DFT results

| compound | space group | case | theory | remark | surface energy per unit area [J/m^2] |
|---|---|---|---|---|---|
| LaCu2Si2 | I4/mmm | (100) surface, 6.2 Å film | GGA-PBE | doubtful: it includes the strain energy of another functional's geometry | 1.6 |
| O4SiZn2 | Pbam | (010) slab, 14.0 Å film | LDA | doubtful: it includes the strain energy of another functional's geometry | 1.5 |
| B2 AlRu | Pm-3m | (110) slab, 6.3 Å film | GGA-PBE | doubtful: it includes the strain energy of another functional's geometry | 2.2 |
| InN | - | (10-10) slab, 12.4 Å film | rSCAN | doubtful: it includes the strain energy of another functional's geometry | 1.4 |